{"compound": "Ni2AlSb", "space_group": "P4mm", "system": "+1.5% biaxial strain in the (100) plane", "method": "MACE-MPA-0 (machine-learned potential)", "total energy per atom referenced to zero strain [meV atom⁻¹]": 1.450, "mean in-plane stress (negative in compression) [GPa]": 0.983}
{"compound": "tetragonal LaNiBN", "space_group": "P4/nmm", "system": "biaxially strained by +3% in the (100) plane, cell otherwise fixed", "method": "PET-MAD-S 1.6 (machine-learned potential)", "total energy per atom referenced to zero strain [meV atom⁻¹]": 21.97, "mean in-plane stress (negative in compression) [GPa]": 8.561}
{"compound": "rhombohedral Hf2TiNbN4", "space_group": "R3m", "system": "(0001)-plane biaxial strain: -1%", "method": "PBEsol", "remark": "doubtful", "total energy per atom referenced to zero strain [meV atom⁻¹]": 3.317}
{"compound": "cubic Cs2KInI6", "space_group": "Fm-3m", "system": "(001)-plane biaxial strain: -1.2%", "method": "MACE-MPA-0 (machine-learned potential)", "total energy per atom referenced to zero strain [meV atom⁻¹]": 1.136, "mean in-plane stress (negative in compression) [GPa]": -0.311}
{"compound": "rhombohedral AlInN2", "space_group": "R-3m", "system": "ε = +2.25% along [0001], all other strain components zero", "method": "PBE", "total energy per atom referenced to zero strain [meV atom⁻¹]": 7.317, "uniaxial stress σ (positive in tension) [GPa]": 9.490}
{"compound": "SrCaGa2H2F8", "space_group": "I4/mmm", "system": "+2% biaxial strain in the (100) plane", "method": "PBEsol", "remark": "doubtful", "total energy per atom referenced to zero strain [meV atom⁻¹]": 4.006}
{"compound": "orthorhombic TaNbO5", "space_group": "Pmn21", "system": "(001)-plane biaxial strain: +3%", "method": "PET-OMat-S (machine-learned potential)", "total energy per atom referenced to zero strain [meV atom⁻¹]": 16.70, "mean in-plane stress (negative in compression) [GPa]": 5.806}
{"compound": "cubic barium metatitanate", "space_group": "Pm-3m", "system": "(111)-plane biaxial strain: -2%", "method": "PET-MAD-S 1.6 (machine-learned potential)", "total energy per atom referenced to zero strain [meV atom⁻¹]": 12.58, "mean in-plane stress (negative in compression) [GPa]": -8.142}
{"compound": "tetragonal Ni2AsBr", "space_group": "P-4m2", "system": "[100] axis strained uniaxially by +3.6%", "method": "AM05+U", "total energy per atom referenced to zero strain [meV atom⁻¹]": 5.597, "uniaxial stress σ (positive in tension) [GPa]": 2.910}
{"compound": "hexagonal CsBa2AsCl2", "space_group": "P-6m2", "system": "[11-20] axis strained uniaxially by +0.75%", "method": "MACE-MPA-0 (machine-learned potential)", "total energy per atom referenced to zero strain [meV atom⁻¹]": 0.202, "uniaxial stress σ (positive in tension) [GPa]": 0.224}
{"compound": "rhombohedral CaSrNF", "space_group": "R3m", "system": "biaxially strained by +1% in the (0001) plane, cell otherwise fixed", "method": "PBEsol", "total energy per atom referenced to zero strain [meV atom⁻¹]": 1.490, "mean in-plane stress (negative in compression) [GPa]": 1.697}
{"compound": "CuAu-ordered GaAlAs2", "space_group": "P-4m2", "system": "biaxially strained by +2% in the (001) plane, cell otherwise fixed", "method": "SCAN", "total energy per atom referenced to zero strain [meV atom⁻¹]": 9.498, "mean in-plane stress (negative in compression) [GPa]": 3.160}
{"compound": "Ge3Si5", "space_group": "Cmm2", "system": "+1.6% uniaxial strain along [010]", "method": "Tersoff (force field)", "total energy per atom referenced to zero strain [meV atom⁻¹]": 2.471, "uniaxial stress σ (positive in tension) [GPa]": 2.341}
{"compound": "double perovskite MgLa2TiO6", "system": "sheared by +2.25% between the [010] and [100] axes", "method": "PBEsol", "total energy per atom referenced to zero strain [meV atom⁻¹]": 1.579, "shear stress component [GPa]": 1.874}
{"compound": "tetragonal MgZnO2", "space_group": "P4/mmm", "system": "(001)-plane biaxial strain: +1.5%", "method": "PBEsol", "total energy per atom referenced to zero strain [meV atom⁻¹]": 3.486, "mean in-plane stress (negative in compression) [GPa]": 3.978}
{"compound": "monoclinic MnCoNi6", "space_group": "C2/m", "system": "(001)-plane biaxial strain: -1%", "method": "MEAM (force field)", "total energy per atom referenced to zero strain [meV atom⁻¹]": 2.039, "mean in-plane stress (negative in compression) [GPa]": -2.962}
{"compound": "MgZnAsCl", "system": "nanosheet, biaxial in-plane strain ε = +1%", "method": "PET-OMAD-S+D3(BJ) (machine-learned potential)", "total energy per atom referenced to zero strain [meV atom⁻¹]": 1.905, "mean in-plane 2D stress (positive = tensile) [N/m]": 0.900}
{"compound": "Ti3Mo3Co7", "space_group": "R3m", "system": "+1.5% biaxial strain in the (11-20) plane, other dimensions held", "method": "EAM (force field)", "total energy per atom referenced to zero strain [meV atom⁻¹]": 6.790, "mean in-plane stress (negative in compression) [GPa]": 5.129}
{"compound": "Pt2CuAl6", "space_group": "I4/mmm", "system": "-0.75% biaxial strain in the (001) plane", "method": "MACE-MPA-0 (machine-learned potential)", "total energy per atom referenced to zero strain [meV atom⁻¹]": 0.736, "mean in-plane stress (negative in compression) [GPa]": -0.925}
{"compound": "trigonal ZrSnS2Se2", "space_group": "P3m1", "system": "[1-100] axis strained uniaxially by +1%", "method": "LDA", "total energy per atom referenced to zero strain [meV atom⁻¹]": 0.856, "uniaxial stress σ (positive in tension) [GPa]": 1.203}
{"compound": "fluorite-type gold dialuminide", "system": "[001] axis strained uniaxially by -0.75%", "method": "EAM (force field)", "total energy per atom referenced to zero strain [meV atom⁻¹]": -0.146, "uniaxial stress σ (positive in tension) [GPa]": 0.309}
{"compound": "LiCaAlP2", "space_group": "Pmmm", "system": "-2.25% biaxial strain in the (001) plane, other dimensions held", "method": "LDA", "remark": "doubtful", "total energy per atom referenced to zero strain [meV atom⁻¹]": 8.913}
{"compound": "SnGe3", "space_group": "Cm", "system": "+4.5% shear strain between [001] and [100]", "method": "GFN1-xTB (tight binding)", "total energy per atom referenced to zero strain [meV atom⁻¹]": 3.925, "shear stress component [GPa]": 1.044}
{"compound": "orthorhombic ScIn2GaN4", "space_group": "Cmmm", "system": "(001)-plane biaxial strain: +2.4%", "method": "CHGNet 0.3.0+D3(BJ) (machine-learned potential)", "total energy per atom referenced to zero strain [meV atom⁻¹]": 5.859, "mean in-plane stress (negative in compression) [GPa]": 3.268}
{"compound": "LiMg2", "space_group": "P63/mmc", "system": "-2% uniaxial strain along [0001]", "method": "MEAM (force field)", "total energy per atom referenced to zero strain [meV atom⁻¹]": 1.004, "uniaxial stress σ (positive in tension) [GPa]": -0.753}
{"compound": "hexagonal close-packed zinc metal", "system": "(11-20)-plane biaxial strain: +2.25%", "method": "LDA", "remark": "doubtful", "total energy per atom referenced to zero strain [meV atom⁻¹]": 8.402}
{"compound": "trigonal SnGeS4", "space_group": "P-3m1", "system": "sheared by +1.12% between the [11-20] and [0001] axes", "method": "rev-vdW-DF2", "total energy per atom referenced to zero strain [meV atom⁻¹]": 0.078, "shear stress component [GPa]": 0.115}
{"compound": "orthorhombic Hf3ZrO8", "space_group": "Amm2", "system": "(010)-plane biaxial strain: +1.5%", "method": "PET-OMAD-S (machine-learned potential)", "total energy per atom referenced to zero strain [meV atom⁻¹]": 4.267, "mean in-plane stress (negative in compression) [GPa]": 4.050}
{"compound": "Ga4SeS3", "system": "sheet, -1.6% uniaxial strain in its plane, at right angles to a shortest lattice vector", "method": "LDA", "total energy per atom referenced to zero strain [meV atom⁻¹]": 1.975, "in-plane uniaxial stress (+ tensile, − compressive) [N/m]": -1.281}
{"compound": "Fe9CoPtPd", "space_group": "Pm", "system": "+0.8% uniaxial strain along [001]", "method": "EAM (force field)", "total energy per atom referenced to zero strain [meV atom⁻¹]": 0.467, "uniaxial stress σ (positive in tension) [GPa]": 1.593}
{"compound": "trigonal YScAlN3", "space_group": "P3m1", "system": "(10-10)-plane biaxial strain: -1.6%", "method": "PET-MAD-S 1.6 (machine-learned potential)", "total energy per atom referenced to zero strain [meV atom⁻¹]": 7.169, "mean in-plane stress (negative in compression) [GPa]": -6.586}
{"compound": "CsSnIBr2 perovskite", "space_group": "P4/mmm", "system": "[110] axis strained uniaxially by +1%", "method": "PBEsol", "total energy per atom referenced to zero strain [meV atom⁻¹]": 0.246, "uniaxial stress σ (positive in tension) [GPa]": 0.206}